Computed values

With DFT-LDA, we obtain for monoclinic HfSnSi2O8 (#8) (remark: doubtful: it includes the strain energy of another functional's geometry) a total energy with respect to the Pm configuration with 22% unlike-atom pairs of 2.602 meV per atom.